Simulation summary

* a-TiO2 slab with 4.1 surface OH per nm², tetrakis(dimethylamido)titanium adsorbed on a full inhibitor layer of bis(dimethylamino)dimethylsilane (bound by SiMe2(NMe2)2 + H* → SiC4H12N* + C2H7N; 2.0 per nm²), less one molecule per cell,, 1.46 nm² cell: r2SCAN+rVV10 (remark: one patch of a glass that a learned potential made) shortest distance from the molecule's N to the surface's H 2.23 Å, shortest distance from the molecule's Ti to the surface's O 2.14 Å, shortest distance from the molecule's N to the surface's Ti 2.17 Å, height of the precursor's Ti above the undisturbed layer's top heavy atom -0.7 Å, net Bader charge of the adsorbed molecule 0.21 e
* gaseous dicobalt octacarbonyl (Co2(CO)8), Co atom (bonded to 5 C and Co; one of 2 alike), isolated molecule: HSE06 ΔSCF on r2SCAN+rVV10 geometries (remark: less sure for a transition metal in a compound) core-level Co 2p3/2 binding-energy shift (relative to Co bonded to 7 C in gaseous CoCp(CO)2) 0.60 eV
* bare Cu2O(111), ordered monolayer of the phosphonic acid C11H25O3P (R-PO(OH)2 → RPO3H* + H*, R = undecyl, H* on a surface anion): r2SCAN+rVV10 on rev-vdW-DF2 geometries (remark: not checked against measurements; a non-stoichiometric surface may be more stable; a small difference, which magnifies errors; at one density or more, not every molecule is bonded to the surface; at one density or more, protons moved, so the layer isn't quite the equation's product; at one density or more, includes a rearrangement of the surface) reaction energy per added molecule (on going from 3.23 to 4.84 per nm², negative if favourable) -2.6 eV
* a-Al2O3 (7.2 F/nm²), C atom (bonded to 2 H, C and S) of intact adsorbed EtSH, coverage 0.90 per nm²: PBEsol ΔSCF on r2SCAN+rVV10 geometries (remark: not checked against measurements; one small patch, and a learned potential made the glass; the surface is metastable, as it has a lower form; a bond of the surface opens) core-level C 1s binding-energy shift (relative to C bonded to 2 H, C and S in gaseous EtSH) 0.61 eV
* C2H5(ads) → CH3(ads) + CH2(ads) on ε-TaN(10-11) (N termination): r2SCAN+rVV10//rev-vdW-DF2 (remark: the same calculation in rev-vdW-DF2 missed its lab check) activation barrier from the adsorbed reactant 1.39 eV
* interstitial B at the Σ9 (221)[1-10] symmetric tilt grain boundary in fluorite CoSi2, 0.79 solute atoms per nm²: r2SCAN + Landauer transport (remark: this method missed its lab check on pure metals' clean boundaries; may not be converged) specific resistance added to the clean boundary's -0.14 fΩ m², specific resistance 1.84 fΩ m², mean electron reflection probability 59.9 %, Landauer conductance per area 0.3259 ×10¹⁵ S/m²
* α-quartz SiO2 [P3221], vacancy of Si, net spin 1 μB at charge -1 and 0 μB at charge -2, in a metastable form at charge -1: DD-r2SCAN (remark: one charge is never the lowest (negative U); such values missed their lab check) relaxation energy (charge -1, from the geometry of charge -2) 1.43 eV, Huang Rhys factor (charge -1, from the geometry of charge -2) 30, effective phonon energy (charge -1, along the -1/-2 configuration coordinate) 40 meV, relaxation energy (charge -2, from the geometry of charge -1) 1.47 eV, Huang Rhys factor (charge -2, from the geometry of charge -1) 29, effective phonon energy (charge -2, along the -1/-2 configuration coordinate) 43 meV
* Si-for-Al substitution at the CSL interface of Al3Sc(111) and WC-type TaN(0001) (Ta-terminated), one solute atom per 0.87 nm², matched at 1:4 surface cells, rotated by 0°, TaN strained by -1.6% and -1.6%: r2SCAN (remark: not checked against measurements; an idealized interface, with no sites tried inside the TaN; the host has moments that may be an artifact; the conductor would break within itself first) free-surface segregation energy from a substitutional site in bulk Al3Sc (negative if bound) (solute on the TaN fracture surface) 0.01 eV
* gas-phase dissociative ionization e⁻ + YCl2(NHMe) → YCl(NHMe) + Cl⁺ + 2 e⁻: B2GP-PLYP-D3(BJ)//ωB97X-D3(BJ) (remark: not checked against measurements) thermochemical threshold energy at 0 K 18.24 eV
* [Cu(C6H15NO3)(H2O)]⁺ cation in water, roughly tetrahedral, singlet, ligand bound by 2 alcohol OH and 1 amine N, protonated at alcohol O and coordinated alcohol O ×2; ligand, in any protonation state: triethanolamine: ωB97M-V/SMD//B3LYP-D4 with no outer waters HOMO energy -8.112 eV, LUMO energy (may be a diffuse state) 0.665 eV, continuum solvation energy -239.4 kJ/mol, dipole moment (about the center of mass) 2.92 D
* NH-terminated TiN(111) (1 ML of NH on the sites of the next N layer), Ti atom (in Cl3Ti; bonded to 3 Cl, and to 3 N of the surface) of the adsorbed product of the step N-H* + TiCl4 → N-TiCl3* + HCl, coverage 1.08 per nm²: r2SCAN ΔSCF on r2SCAN+rVV10 geometries (remark: not checked against measurements; an idealized termination; the product may have lower forms; less sure for a transition metal in a compound) core-level Ti 2p3/2 binding-energy shift (relative to Ti bonded to 4 Cl in gaseous TiCl4, after adding the adsorbate-free surface's work function) -6.64 eV, initial-state part of the Ti 2p3/2 shift (relative to Ti bonded to 4 Cl in gaseous TiCl4, after adding the adsorbate-free surface's work function) -3.11 eV, final-state (screening) part of the Ti 2p3/2 shift (relative to Ti bonded to 4 Cl in gaseous TiCl4, after adding the adsorbate-free surface's work function) -3.53 eV
* a-InGaZnO (In:Ga:Zn = 3:1:1), O atom (bonded to 2 In and 1 Zn; 2.52 Å from the defect) at interstitial H (charge -1; as H on metal; nearest metals Zn at 1.7 Å, In at 1.9 Å, Zn at 2.3 Å, In at 2.7 Å and In at 3.3 Å): r2SCAN (remark: not checked against measurements; a learned potential made the glass; usually not the lowest form at this charge; includes a lasting rearrangement of the glass; without the cell's charged background, about 0.2 eV higher per unit of positive charge; with the core hole its sign may differ) initial-state O 1s binding-energy shift (relative to its element's mean in the defect-free film) -0.21 eV, initial-state O 1s binding-energy shift (relative to the same atom without the defect) -0.16 eV
* ligand exchange between [CrO2F2(OH)]⁻ and HF yielding [CrO2F3]⁻ and H2O in aqueous solution: PBE0-D3(BJ)/SMD//B3LYP-D4 with 12 explicit outer waters (remark: not checked against measurements, and ωB97M-V/SMD's mean absolute error on binding constants is 1.8 log units) log10 of the equilibrium constant at 25 °C -0.2
* Ga2O3 in the amorphous phase, O atom (neighbours Ga at 1.90 Å (which has 4 O), Ga at 1.91 Å (4 O), Ga at 2.00 Å (5 O); 2.62 Å from the defect) at an O vacancy (charge +1; the missing O was bonded to 3 Ga; nearest metals Ga at 1.8 Å, Ga at 1.8 Å, Ga at 1.9 Å, Ga at 3.4 Å and Ga at 3.5 Å): r2SCAN (remark: not checked against measurements; a learned potential made the glass; this form is never the stable one in HSE06) isotropic ¹⁷O hyperfine coupling -73.0 MHz, principal ¹⁷O hyperfine value (smallest in size) -59.0 MHz, principal ¹⁷O hyperfine value (middle in size) -60.0 MHz, principal ¹⁷O hyperfine value (largest in size) -100 MHz
* an isolated pair of neutral B and N atoms, lowest electronic state found, relative to the separate atoms: scalar-relativistic ωB97M-V (remark: not checked against measurements) interaction energy (0.05 Å apart) 7370.3 eV, interaction energy (0.07 Å apart) 4737.7 eV, interaction energy (0.1 Å apart) 2870.7 eV, interaction energy (0.125 Å apart) 2045.2 eV, interaction energy (0.15 Å apart) 1516.6 eV, interaction energy (0.2 Å apart) 896.2 eV
* amorphous GaZnO_x (Ga/Zn = 2/1), Ga atom (bonded to 4 O at 1.83 to 1.91 Å) (the lower in coupling of 2 such), defect-free, quenched sample 2: LAK on r2SCAN geometries (remark: such values missed their lab check; a learned potential made the glass) quadrupole coupling C_Q of ⁷¹Ga -21.2 MHz
* zinc blende aluminum arsenide, Na interstitial (Na_i): HSE06 distance from the Na atom to its nearest neighbour, Al (charge +1) 2.64 Å
* HZO [Pc, monoclinic], W-for-Hf substitution (W_Hf), net spin 2 μB at charge 0 and 3 μB at charge -1: DD-r2SCAN transition level above valence band (0/-1) 5.07 eV, transition level below conduction band (0/-1) 1.26 eV
* diamond cubic silicon, substitutional N dopant paired with a substitutional Pt dopant (N_Si–Pt_Si), charge 0, spin 1/2, about C1 symmetry, nucleus: Si with 4 Si at 2.35 to 2.36 Å, 5.98 Å from the atom with the most spin: PBEsol on HSE06 geometries (remark: this charge is never the stable one) net spin on the atom (in its Voronoi cell) 0.029 electrons
* precursor complex for the gas-phase reaction between MoOF4 and Si(NH2)4 giving Mo(OSi(NH2)3)(NH2)F4, singlet; second reactant: a molecular model of an amino group; surface modeled: silicon nitride: ωB97X-D3(BJ) Si-N distance (bond that the reaction breaks) 1.81 Å, Si-N Mayer bond order (bond that the reaction breaks) 0.87, Mo-N distance (bond that the reaction forms) 2.22 Å, Mo-N Mayer bond order (bond that the reaction forms) 0.59, Si-O distance (bond that the reaction forms) 3.81 Å, Si-O Mayer bond order (bond that the reaction forms) 0.00
* Zr(NMe2)4 adsorbed on bare W(110), coverage 0.88 per nm², intact: rev-vdW-DF2 (remark: the same calculation in r2SCAN+rVV10 missed its lab check; at best metastable, as a reacted form is lower in r2SCAN+rVV10) adsorption energy (negative if bound) -3.63 eV
* Sn:HfO2 in the antipolar Pbca phase, 3.12 cation% Sn, stress-free, one quasi-random Hf31SnO64 cell: r2SCAN+rVV10 effective coordination number of Sn 6.9, mean bond length of Sn 2.128 Å, effective coordination number of Hf 6.9, mean bond length of Hf 2.134 Å, effective coordination number of O 3.5, mean bond length of O 2.132 Å
* melt-quenched amorphous InGaZnO4 (quench rate 270 K/ps), Zn atom (bonded to 4 O; 3.94 Å from the defect) at an O vacancy (charge 0; the missing O was bonded to 1 In, 1 Ga and 2 Zn; nearest metals Ga at 1.7 Å, In at 1.8 Å, Zn at 2.5 Å, Zn at 2.6 Å and Ga at 3.4 Å): r2SCAN (remark: such values missed their lab check; a learned potential made the glass) quadrupole coupling C_Q of ⁶⁷Zn -24.8 MHz, field-gradient asymmetry η 0.71
* F-doped silicon oxide (SiOF) with 7 at.% F (amorphous Si36F8O68 model), reaction Si-O + HF → Si-F + H-O of one molecule with one Si-O bond, at one 1.62 Å bond picked for a low transition state, with the attacked Si bonded to 1 F and 3 O, and the leaving O to 2 Si at an angle of 122° to the bond: r2SCAN+rVV10 (remark: the glass is a bond-switching model) calculated gap of the cell at Γ (before the molecule comes) 6.39 eV, calculated gap of the cell at Γ (with the molecule beside it, before it reacts) 6.35 eV